Calculated properties

Within r2SCAN meta-GGA, nickel palladium antimonide (NiPd3Sb2) in Cmc2_1, No. 36 is found to have a real permittivity ε′ at 633 nm of -5.6 and an imaginary part of the relative permittivity at 633 nm of 21.